Calculated properties

Task: estimate the r2SCAN meta-GGA result for Rh3Pd2Pt4 (space group C2/m, monoclinic).
Answer: Rh 4d contribution to N(E_F) in states per eV per Rh atom 1.43, Pd 4d contribution to N(E_F) in states per eV per Pd atom 0.71 and Pt 5d contribution to N(E_F) in states per eV per Pt atom 1.01

Task: estimate the r2SCAN meta-GGA result for YbMnSi (space group Pnma).
Answer: Yb 5d contribution to N(E_F) in states per eV per Yb atom 0.20, Yb 4f contribution to N(E_F) in states per eV per Yb atom 1.47, Mn 3d contribution to N(E_F) in states per eV per Mn atom 0.25 and Si 3p contribution to N(E_F) in states per eV per Si atom 0.13

Task: estimate the r2SCAN meta-GGA result for Sc2CoAuC (space group P4/mmm, tetragonal).
Answer: Sc 3d contribution to N(E_F) in states per eV per Sc atom 0.43, Co 3d contribution to N(E_F) in states per eV per Co atom 0.58, Au 5d contribution to N(E_F) in states per eV per Au atom 0.066 and C 2p contribution to N(E_F) in states per eV per C atom 0.12

Task: estimate the r2SCAN meta-GGA result for Ti3CuZn2 (space group P4/mmm, tetragonal).
Answer: Ti 3d contribution to N(E_F) in states per eV per Ti atom 0.87, Cu 3d contribution to N(E_F) in states per eV per Cu atom 0.13 and Zn 3d contribution to N(E_F) in states per eV per Zn atom 0.017